DFT results

Cd2HgZnS4 (Pm, monoclinic), under biaxial strain of -3% in the (001) plane
functional: GLLB-SC
electron effective mass m*: 0.15 mₑ

chloranil (C6Cl4O2), pressure: 3 GPa
functional: HSE06+D3(BJ)
remark: doubtful
electron effective mass m*: 2.47 mₑ

C6H12N2O4Sn (C2/c, monoclinic)
functional: HISS+SOC
remark: doubtful
electron effective mass m*: 8.69 mₑ

BaAg2SiSe2Te2 (Fmm2, orthorhombic)
functional: WC
remark: doubtful: the gap is so narrow that the bands may be inverted
electron effective mass m*: 0.14 mₑ

LiRhSe2 (R-3m, rhombohedral)
functional: DFT (LDA)
remark: doubtful
electron effective mass m*: 0.31 mₑ

SrHOCl (P6_3mc, hexagonal), under biaxial strain of +0.75% in the (11-20) plane
functional: DFT-r2SCAN
electron effective mass m*: 0.42 mₑ

RTP (RbTiPO5), pressure: 10 GPa
functional: DFT-PBEsol
remark: doubtful
electron effective mass m*: 2.09 mₑ

ordered MoTe1.75Se0.25 (Cm, monoclinic)
functional: rev-vdW-DF2
remark: doubtful
electron effective mass m*: 0.53 mₑ

BaSrSc4O8 (P-31m, trigonal)
functional: SG4
electron effective mass m*: 0.45 mₑ

In2Ga2P3As (Pm)
functional: DFT-PBEsol
remark: doubtful: the gap is so narrow that the bands may be inverted
electron effective mass m*: 0.05 mₑ

CTe2 (Pbcn), +1.6% biaxial strain in the (001) plane, other dimensions held
functional: r²SCAN+D3(BJ)
remark: doubtful
electron effective mass m*: 0.79 mₑ

InAl4P2As3 (I-4m2, tetragonal)
functional: DFT-HSE06
remark: doubtful
electron effective mass m*: 0.39 mₑ

carbon diselenide (CSe2) (R-3c, rhombohedral), pressure: 1 GPa
functional: PBEsol+D4
electron effective mass m*: 1.06 mₑ

CuBiO2 (P21/m)
functional: EV93
electron effective mass m*: 0.47 mₑ

krypton (Kr) (Im-3m, cubic), pressure: 2 GPa
functional: r²SCAN+D3(BJ)
electron effective mass m*: 0.40 mₑ
experiment: Kr (solid, Fm-3m) at ambient pressure: electron mass = 0.5 m_e (from Wannier series of methyl iodide impurity, impurity absorption spectra)

magnesium telluride (MgTe) (R-3m, rhombohedral)
functional: mTASK
electron effective mass m*: 0.39 mₑ

YSO (Cm, monoclinic)
functional: SCAN+rVV10
remark: doubtful
electron effective mass m*: 1.74 mₑ

C4H8N2O4 (C2/m)
functional: rVV10
remark: doubtful
electron effective mass m*: 1.82 mₑ

AlB4N5 (I-4m2, tetragonal), under biaxial strain of -1.5% in the (100) plane
functional: GFN1-xTB (tight binding)
remark: doubtful
electron effective mass m*: 2.19 mₑ

Pb2YSbO6 (Fm-3m, cubic)
functional: DFT-PBEsol
electron effective mass m*: 0.30 mₑ

monoclinic benzene (C6H6)
functional: HSE06+D3
electron effective mass m*: 1.44 mₑ

LiSn2Cl5 (P1, triclinic), under biaxial strain of +3% in the (001) plane
functional: DFT-r2SCAN
electron effective mass m*: 1.14 mₑ

RbHg2AlTe4 (I222, orthorhombic)
functional: MGGAC
electron effective mass m*: 0.28 mₑ

monoclinic AlNbO4 (C2/m), +1.5% shear strain between [100] and [010]
functional: DFT-r2SCAN
remark: doubtful
electron effective mass m*: 1.36 mₑ